Simulation summary

Crystal & Symmetry & Case & Theory & Result \\
\hline
C1 Hf2 N3 Zr2 & No. 12 & 2 + 2 superlattice & r²SCAN & density of states within about 0.4 eV of the Fermi energy 0.269 states/eV per atom \\
Er1 Sc1 & No. 187 & - & GGA-PBEsol & calculated E_gap 0.0 eV \\
Ge1 S1 Se1 Sn1 & No. 6 & - & rev-vdW-DF2 & formation energy per atom -0.4 eV/atom \\
C4 Nb1 Sb2 Ta1 & No. 156 & 1 + 1 superlattice & r2SCAN+D3(BJ) & atomic volume 18 Å^3/atom \\